Calculated properties

Formula & Space group & Method & Computed E$_{g}$ [eV] \\
\hline
trigonal Ba$_{3}$Zn$_{2}$In$_{2}$Sn$_{4}$ & No. 164 & DFT-r2SCAN & 0.0 \\
monoclinic Ti$_{2}$V$_{2}$O$_{7}$ & No. 12 & GW (G₀W₀@r2SCAN) & 1.9 \\
tetragonal KH$_{4}$F$_{5}$ & No. 88 & DFT-HSE06 & 9.9 \\
monoclinic Ag$_{2}$VO$_{3}$F & No. 14 & DFT-r2SCAN & 1.8 \\
monoclinic Sb$_{7}$O$_{5}$F$_{11}$ & No. 5 & DFT-HSE06 & 5.1 \\
trigonal MgRuIrO$_{6}$ & No. 163 & DFT-HSE06 & 0.0 \\
Cs2USb2S6 & C2/m & DFT-HSE06 & 1.7 \\
monoclinic ordered Y$_{3}$PtTe$_{1.5}$S$_{0.5}$ & No. 12 & DFT-HSE06 & 0.0 \\